When a bilayer of GaSe-type GaInS2 (S-Ga-In-S from the bottom) in AbbA BccB stacking (sites lettered from the bottom, anions in capitals) is calculated with rev-vdW-DF2 (remark: not checked against measurements), the van der Waals gap (distance between facing atomic planes) is 3.012 Å, the potential step ΔV (upper minus lower vacuum) is -646.4 mV, the interlayer shear mode frequency in the rigid-layer approximation is 15.9 cm^-1 and the rigid-layer breathing mode frequency is 28.2 cm^-1.
We ran r2SCAN+rVV10 on a bilayer of HfSSe (Se-Hf-S from the bottom) on ZrS2 in AbC AcB stacking (sites lettered from the bottom, anions in capitals, strained to a common lattice) (remark: not checked against measurements) and found that its van der Waals gap (distance between facing atomic planes) is 3.126 Å, its potential step ΔV (upper minus lower vacuum) is 113.0 mV, its interlayer shear mode frequency in the rigid-layer approximation is 15.2 cm^-1, its rigid-layer breathing mode frequency is 34.1 cm^-1 and its 2D electron density lost by the bottom layer to the top layer is -1.86 ×10¹² cm⁻².
When AbBcA BaCcB-stacked bilayer In$_2$S$_3$ (α-In$_2$Se$_3$ structure) with the tetrahedral sides facing outward (P$_⊥$ = 2 GPa, sites bottom → top, anions uppercase) is calculated with LDA (remark: not checked against measurements; a layer's own planes slip at some shifts, so it may keep its form only by symmetry), the van der Waals gap (distance between facing atomic planes) is 2.519 Å, the potential step ΔV (upper minus lower vacuum) is 30.6 mV, the interlayer shear mode frequency in the rigid-layer approximation is 22.9 cm^-1, the rigid-layer breathing mode frequency is 38.8 cm^-1 and the difference in mean electrostatic potential at the atomic sites (upper layer minus lower) is 29.8 mV.
When a stack of two WSSe monolayers with opposing dipoles (Se-W-S/S-W-Se) in the AbA BcB arrangement (ε$_{biaxial}$ = -2%, registry given bottom first, anions in caps) is calculated with rev-vdW-DF2 (remark: not checked against measurements; sensitive to the choice of valence shells), the van der Waals gap (distance between facing atomic planes) is 3.035 Å.